DFT results

1. gas-phase reaction Al(C2H5)2Cp → AlCp + CH3CH2CH2CH3: r²SCAN+rVV10//PBE0-D3(BJ) (remark: not checked against measurements) enthalpy change for the reaction at 298 K 32.8 kJ/mol